{"compound": "Ga3NAs2", "space_group": "I-4m2", "method": "PBEsol", "remark": "without LO-TO splitting", "top optical phonon [cm⁻¹]": 435}
{"compound": "Au2InGaS4", "space_group": "I-42m", "method": "PET-MAD-S 1.6+D3(BJ) (machine-learned potential)", "remark": "without LO-TO splitting", "top optical phonon [cm⁻¹]": 341}
{"compound": "Mg2Hf2SnO8", "space_group": "C2/m", "method": "SevenNet-0 (machine-learned potential)", "remark": "without LO-TO splitting", "top optical phonon [cm⁻¹]": 654}
{"compound": "C2H12Ga2N2", "space_group": "P21/c", "system": "P = 2 GPa", "method": "r2SCAN+D3(BJ)", "remark": "without LO-TO splitting", "top optical phonon [cm⁻¹]": 3427}